DFT results

Q: What does RPBE give for a tantalum adatom on copper (110) (remark: the same calculation in r2SCAN+rVV10 missed its lab check on metal adatoms; the adatom is metastable, as it's lower once it enters or rearranges the surface)?
A: The atomic adsorption energy with respect to the isolated atom (negative means binding) is -4.440 eV.

Task: estimate the ωB97M-V//PBE0-D3(BJ) result for gaseous Cu(hfac)2(NHMe2) (hfac: hexafluoroacetylacetonato).
Answer: ground-state spin multiplicity 2

Q: What does HSE06 give for polar orthorhombic (Pca21) HfO₂ with Ce on 18.8% of the cation sites (unstressed, one Hf₂₆Ce₆O₆₄ special quasi-random structure, single-domain, long axis labelled 1, positive 3 along the polarization relative to the fluorite parent phase) (remark: not checked against measurements)?
A: The elastic constant C11 is 332 GPa, the elastic constant C22 is 405 GPa, the elastic constant C33 is 399 GPa, the elastic constant C23 is 141 GPa, the elastic constant C13 is 108 GPa and the elastic constant C12 is 139 GPa.

Q: What does ωB97M-V//r2SCAN+rVV10 give for the etch step (*O)3Si(OH) + HF(g) + H2O(g) → (*O)3SiF + H2O(g) + H2O(g) (HF replacing OH, with H2O as the proton's relay) on a-SiO₂ with 4.1 OH/nm² (Si site with initial Si–O bond lengths of 1.59, 1.61, 1.64 and 1.65 Å, cell area 1.45 nm²) (remark: not checked against measurements; one patch of a glass that a learned potential made; one site of one small amorphous model; the surface is metastable, as it has a lower form)?
A: The pre-reaction coadsorption energy of both molecules, negative when bound is -1.21 eV, the net reaction energy including product desorption, relative to the separated reactants is -0.28 eV, the reaction energy to the adsorbed products, referenced to the separated reactants, excluding desorption is -0.92 eV and the total desorption energy of both gaseous products is 0.64 eV.